Calculated properties

Q: What does r2SCAN shifted to the HSE06 gap give for CaCuMgF6 (#163)?
A: The static refractive index n(0) is 1.41, the clamped-ion dielectric permittivity ε(∞) is 2.00, the refractive index at 589 nm is 1.42, the long-wavelength refractive-index anisotropy is 0.027, the refractive-index anisotropy at 589 nm is 0.028 and the Abbe value is 99.

Measurements on Li2PtF6 (P42/mnm) find a refractive index of 1.61 (single crystal, middle principal value).
Task: estimate the r2SCAN shifted to the HSE06 gap result for Li2PtF6 (P42/mnm).
Answer: static refractive index n(0) 1.64, clamped-ion dielectric permittivity ε(∞) 2.68, refractive index at 589 nm 1.66, long-wavelength refractive-index anisotropy 0.061, refractive-index anisotropy at 589 nm 0.066 and Abbe value 46

Task: estimate the r2SCAN shifted to the HSE06 gap result for GdBiO4 (#15).
Answer: static refractive index n(0) 2.25, clamped-ion dielectric permittivity ε(∞) 5.08, refractive index at 589 nm 2.42, long-wavelength refractive-index anisotropy 0.099, refractive-index anisotropy at 589 nm 0.105 and direct optical absorption onset E_onset at 1 μm⁻¹ 2.37 eV

Q: What does r2SCAN shifted to the HSE06 gap give for Sc(TeO3)F (#52)?
A: The static refractive index n(0) is 1.90, the clamped-ion dielectric permittivity ε(∞) is 3.63, the refractive index at 589 nm is 1.95, the long-wavelength refractive-index anisotropy is 0.080, the refractive-index anisotropy at 589 nm is 0.088 and the Abbe value is 30.

Q: What does r2SCAN shifted to the HSE06 gap give for Cs2K3NpO6 (#12)?
A: The static refractive index n(0) is 1.80, the clamped-ion dielectric permittivity ε(∞) is 3.23, the refractive index at 589 nm is 1.84, the long-wavelength refractive-index anisotropy is 0.010, the refractive-index anisotropy at 589 nm is 0.013 and the Abbe value is 24.

Task: estimate the r2SCAN shifted to the HSE06 gap result for ZrTi2O6 (P1).
Answer: static refractive index n(0) 2.28, clamped-ion dielectric permittivity ε(∞) 5.21, refractive index at 589 nm 2.36, long-wavelength refractive-index anisotropy 0.139, refractive-index anisotropy at 589 nm 0.160 and Abbe value 24

Task: estimate the r2SCAN shifted to the HSE06 gap result for YbAlAsO (Pmc21).
Answer: static refractive index n(0) 2.89, clamped-ion dielectric permittivity ε(∞) 8.34, refractive index at 589 nm 2.60, long-wavelength refractive-index anisotropy 0.216, refractive-index anisotropy at 589 nm 0.341 and direct optical absorption onset E_onset at 1 μm⁻¹ 1.46 eV

Q: What does r2SCAN+rVV10 shifted to the HSE06 gap give for Cs2CaCl3F (#71)?
A: The static refractive index n(0) is 1.61, the clamped-ion dielectric permittivity ε(∞) is 2.60, the refractive index at 589 nm is 1.63, the long-wavelength refractive-index anisotropy is 0.020, the refractive-index anisotropy at 589 nm is 0.021 and the Abbe value is 52.

Measurements on CaSiO3 (amorphous) find a refractive index of 1.628 (at 589 nm). Measurements on CaSiO3 (wollastonite, P-1) find a size of the birefringence of 0.014 (single crystal, at 589 nm).
Q: What does r2SCAN shifted to the HSE06 gap give for CaSiO3 (#12)?
A: The static refractive index n(0) is 1.67, the clamped-ion dielectric permittivity ε(∞) is 2.80, the refractive index at 589 nm is 1.69, the long-wavelength refractive-index anisotropy is 0.007, the refractive-index anisotropy at 589 nm is 0.008 and the Abbe value is 68.

Task: estimate the r2SCAN+rVV10 shifted to the HSE06 gap result for Cs2LiGaBi2 (#72).
Answer: static refractive index n(0) 3.16, clamped-ion dielectric permittivity ε(∞) 9.97, refractive index at 589 nm 4.04, long-wavelength refractive-index anisotropy 0.422, refractive-index anisotropy at 589 nm 0.807 and direct optical absorption onset E_onset at 1 μm⁻¹ 1.20 eV

Q: What does r2SCAN shifted to the HSE06 gap + spin-orbit coupling give for CaBiAlO4 (#63)?
A: The static refractive index n(0) is 2.12, the clamped-ion dielectric permittivity ε(∞) is 4.51, the refractive index at 589 nm is 2.25, the long-wavelength refractive-index anisotropy is 0.096, the refractive-index anisotropy at 589 nm is 0.119 and the direct optical absorption onset E_onset at 1 μm⁻¹ is 2.89 eV.

Task: estimate the r2SCAN shifted to the HSE06 gap result for KCd(OCN)3 (#62).
Answer: static refractive index n(0) 1.66, clamped-ion dielectric permittivity ε(∞) 2.74, refractive index at 589 nm 1.68, long-wavelength refractive-index anisotropy 0.290, refractive-index anisotropy at 589 nm 0.308 and Abbe value 44

Task: estimate the r2SCAN+rVV10 shifted to the HSE06 gap result for CuClF10 (#14).
Answer: static refractive index n(0) 1.93, clamped-ion dielectric permittivity ε(∞) 3.72, long-wavelength refractive-index anisotropy 0.141, refractive-index anisotropy at 589 nm 0.257, direct optical absorption onset E_onset at 1 μm⁻¹ 1.90 eV and theoretical absorption onset relative to the band gap 0.08 eV

Task: estimate the r2SCAN shifted to the HSE06 gap result for K4SnO3 (#61).
Answer: static refractive index n(0) 1.85, clamped-ion dielectric permittivity ε(∞) 3.40, refractive index at 589 nm 1.94, long-wavelength refractive-index anisotropy 0.045, refractive-index anisotropy at 589 nm 0.073 and Abbe value 9.9

Task: estimate the r2SCAN shifted to the HSE06 gap result for RbGeIO6 (P312).
Answer: static refractive index n(0) 1.72, clamped-ion dielectric permittivity ε(∞) 2.95, refractive index at 589 nm 1.74, long-wavelength refractive-index anisotropy 0.059, refractive-index anisotropy at 589 nm 0.065 and Abbe value 44

Q: What does r2SCAN shifted to the HSE06 gap + spin-orbit coupling give for Ca2TeAt2 (P-3m1)?
A: The static refractive index n(0) is 2.25, the clamped-ion dielectric permittivity ε(∞) is 5.05, the refractive index at 589 nm is 2.40, the long-wavelength refractive-index anisotropy is 0.012, the refractive-index anisotropy at 589 nm is 0.019 and the direct optical absorption onset E_onset at 1 μm⁻¹ is 3.29 eV.

Q: What does r2SCAN+rVV10 shifted to the HSE06 gap give for C10H8ClCuN2S (#2)?
A: The static refractive index n(0) is 1.98, the clamped-ion dielectric permittivity ε(∞) is 3.92, the refractive index at 589 nm is 2.16, the long-wavelength refractive-index anisotropy is 0.314, the refractive-index anisotropy at 589 nm is 0.482 and the direct optical absorption onset E_onset at 1 μm⁻¹ is 2.46 eV.

Task: estimate the r2SCAN shifted to the HSE06 gap result for ThSn2O6 (#12).
Answer: static refractive index n(0) 1.90, clamped-ion dielectric permittivity ε(∞) 3.60, refractive index at 589 nm 1.93, long-wavelength refractive-index anisotropy 0.034, refractive-index anisotropy at 589 nm 0.037 and Abbe value 41

Q: What does r2SCAN+U shifted to the HSE06 gap give for LiInUCl6 (#163)?
A: The static refractive index n(0) is 1.80, the clamped-ion dielectric permittivity ε(∞) is 3.24, the refractive index at 589 nm is 1.85, the long-wavelength refractive-index anisotropy is 0.008, the refractive-index anisotropy at 589 nm is 0.011 and the Abbe value is 17.

Task: estimate the r2SCAN+rVV10 shifted to the HSE06 gap result for AgBiTeSe (P63mc).
Answer: static refractive index n(0) 4.07, clamped-ion dielectric permittivity ε(∞) 16.5, refractive index at 589 nm 4.99, long-wavelength refractive-index anisotropy 0.634, refractive-index anisotropy at 589 nm 0.600 and direct optical absorption onset E_onset at 1 μm⁻¹ 1.31 eV

Task: estimate the r2SCAN+rVV10 shifted to the HSE06 gap result for C4H12N2O13Sr2 (P-1).
Answer: static refractive index n(0) 1.55, clamped-ion dielectric permittivity ε(∞) 2.41, refractive index at 589 nm 1.57, long-wavelength refractive-index anisotropy 0.053, refractive-index anisotropy at 589 nm 0.055 and Abbe value 52

Q: What does r2SCAN shifted to the HSE06 gap give for Mg(BH4)2 (#22)?
A: The static refractive index n(0) is 1.37, the clamped-ion dielectric permittivity ε(∞) is 1.87, the refractive index at 589 nm is 1.38, the long-wavelength refractive-index anisotropy is 0.007, the refractive-index anisotropy at 589 nm is 0.007 and the Abbe value is 45.

Q: What does r2SCAN+rVV10 shifted to the HSE06 gap give for Si2H2S3 (#114)?
A: The static refractive index n(0) is 2.08, the clamped-ion dielectric permittivity ε(∞) is 4.32, the refractive index at 589 nm is 2.14, the long-wavelength refractive-index anisotropy is 0.002, the refractive-index anisotropy at 589 nm is 0.003 and the Abbe value is 25.

Q: What does r2SCAN shifted to the HSE06 gap give for RhSbO4 (#30)?
A: The static refractive index n(0) is 2.43, the clamped-ion dielectric permittivity ε(∞) is 5.90, the refractive index at 589 nm is 2.60, the long-wavelength refractive-index anisotropy is 0.134, the refractive-index anisotropy at 589 nm is 0.181 and the direct optical absorption onset E_onset at 1 μm⁻¹ is 2.65 eV.

Task: estimate the r2SCAN+rVV10 shifted to the HSE06 gap result for RbAuSe2 (#63).
Answer: static refractive index n(0) 2.34, clamped-ion dielectric permittivity ε(∞) 5.47, refractive index at 589 nm 2.75, long-wavelength refractive-index anisotropy 1.007, refractive-index anisotropy at 589 nm 1.676 and direct optical absorption onset E_onset at 1 μm⁻¹ 2.15 eV

Q: What does r2SCAN+rVV10 shifted to the HSE06 gap give for Pr(NH2SO3)3·2H2O (P-1)?
A: The static refractive index n(0) is 1.60, the clamped-ion dielectric permittivity ε(∞) is 2.57, the refractive index at 589 nm is 1.61, the long-wavelength refractive-index anisotropy is 0.026, the refractive-index anisotropy at 589 nm is 0.027 and the Abbe value is 75.

Q: What does r2SCAN shifted to the HSE06 gap give for YbRu2O6 (#162)?
A: The static refractive index n(0) is 3.62, the clamped-ion dielectric permittivity ε(∞) is 13.1, the refractive index at 589 nm is 2.73, the long-wavelength refractive-index anisotropy is 1.326, the refractive-index anisotropy at 589 nm is 1.452 and the direct optical absorption onset E_onset at 1 μm⁻¹ is 1.02 eV.

Q: What does r2SCAN shifted to the HSE06 gap give for Ti2Pt2InBi (#122)?
A: The static refractive index n(0) is 4.43, the clamped-ion dielectric permittivity ε(∞) is 19.6, the refractive index at 589 nm is 5.88, the long-wavelength refractive-index anisotropy is 0.019, the refractive-index anisotropy at 589 nm is 0.233 and the direct optical absorption onset E_onset at 1 μm⁻¹ is 1.48 eV.

Q: What does r2SCAN+rVV10 shifted to the HSE06 gap give for CsBa2YBr8 (#10)?
A: The static refractive index n(0) is 1.79, the clamped-ion dielectric permittivity ε(∞) is 3.20, the refractive index at 589 nm is 1.82, the long-wavelength refractive-index anisotropy is 0.032, the refractive-index anisotropy at 589 nm is 0.033 and the Abbe value is 32.

Q: What does r2SCAN+rVV10 shifted to the HSE06 gap give for AsTeCl (#156)?
A: The static refractive index n(0) is 3.41, the clamped-ion dielectric permittivity ε(∞) is 11.6, the refractive index at 589 nm is 4.39, the long-wavelength refractive-index anisotropy is 0.436, the refractive-index anisotropy at 589 nm is 0.912 and the direct optical absorption onset E_onset at 1 μm⁻¹ is 1.87 eV.

Q: What does r2SCAN+rVV10 shifted to the HSE06 gap give for CuN2F2 (#12)?
A: The static refractive index n(0) is 1.48, the clamped-ion dielectric permittivity ε(∞) is 2.18, the refractive index at 589 nm is 1.49, the long-wavelength refractive-index anisotropy is 0.073, the refractive-index anisotropy at 589 nm is 0.073 and the Abbe value is 66.

Q: What does r2SCAN+rVV10 shifted to the HSE06 gap give for ordered Zr0.5Ti0.5S2 (#12)?
A: The static refractive index n(0) is 3.23, the clamped-ion dielectric permittivity ε(∞) is 10.4, the refractive index at 589 nm is 4.05, the long-wavelength refractive-index anisotropy is 0.578, the refractive-index anisotropy at 589 nm is 0.584 and the direct optical absorption onset E_onset at 1 μm⁻¹ is 1.48 eV.